Computed values

With HSE06, we obtain for C diffusing interstitially in zincblende boron nitride (doubly positive) (remark: this method missed its lab check) a migration energy E_m for 3D transport of 1.58 eV.

With r2SCAN on a learned potential's paths, we obtain for Mg migration by the vacancy mechanism in rutile MgF2 [P42/mnm] (charge: 2, path: the easiest) a migration energy ΔE_m of 1.12 eV.

With r2SCAN on a learned potential's paths, we obtain for Mo vacancy diffusion in Mo₅As₄ [I4/m, No. 87] (path: the easiest) a migration energy ΔE_m of 3.05 eV.

With r2SCAN, we obtain for Cr diffusing interstitially in wurtzite gallium(III) nitride (triply positive, unpaired electrons: 3) (remark: this method missed its lab check) a hopping barrier within the (0 0 1) plane of 2.17 eV.

With CCSD(T) embedded in RPA+, we obtain for P diffusing interstitially in diamond-cubic germanium (singly positive) (remark: The program warned of gap_may_close) a migration energy E_m for 3D transport of 0.35 eV.

With r2SCAN, we obtain for Br diffusing interstitially in θ-aluminum oxide [C2/m, No. 12] (singly negative) (remark: In r2SCAN a form with the displaced host atom further from the guest, or the host further rearranged, lies up to 0.5 eV below the lowest compact form) a migration energy barrier along the [0 1 0] direction of 1.31 eV and a (2 0 1̄) in-plane migration barrier (upper bound) of 3.81 eV.

Calculations on C migration by the interstitial mechanism in BAs (zinc-blende, charge -2) with r2SCAN (remark: this method missed its lab check) yield an E_m (at least along [0 0 1]) of 1.43 eV.

Calculations on diffusion of Si-site O via Si vacancies in diamond-cubic silicon (singly negative, unpaired electrons: 1) with CCSD(T) embedded in RPA+ (remark: The program warned of excitonic_instability at the lowest form or on the highest hop, so an electronic state may not be the lowest; In HSE06 the form with 3 unpaired electrons is 0.09 eV lower, and its own barrier is 2.28 eV; The program warned of gap_may_close and lost_moment; The region's orbitals weren't clearly set apart from the rest in both structures, so the two regions may not be alike; this method missed its lab check) yield a migration energy E_m for 3D transport of 1.49 eV.

With HSE06, we obtain for As diffusing interstitially in zincblende zinc(II) selenide [F4̄3m, No. 216] (singly negative) (remark: In r2SCAN, at the highest saddle, a mostly filled level lies 0.18 eV above the host's conduction edge, so with that method's gap the defect may not hold this charge there) a migration barrier for 3D percolation of 0.81 eV.

Calculations on diffusion of F-site O via F vacancies in orthorhombic yttrium trifluoride (net charge 0) with RPA+ on r2SCAN's orbitals (remark: this method missed its lab check) yield a migration energy E_m for 3D transport of 0.55 eV.

Calculations on Pt diffusing interstitially in zincblende cadmium telluride (net charge 0) with RPA+ on HSE06's orbitals (remark: this method missed its lab check) yield a migration energy E_m for 3D transport of 0.54 eV.

Calculations on La vacancy diffusion in tetragonal lanthanum vanadate (ion charge: 3, path: the easiest) with r2SCAN on a learned potential's paths yield a migration energy ΔE_m of 2.01 eV.